DFT results

With RPBE, we obtain for H2Se adsorbed on bare W(110) (coverage 0.88 per nm², intact) (remark: at best metastable, as a reacted form is lower in r2SCAN+rVV10) a d_min(Se_ads-W_surf) of 2.63 angstrom.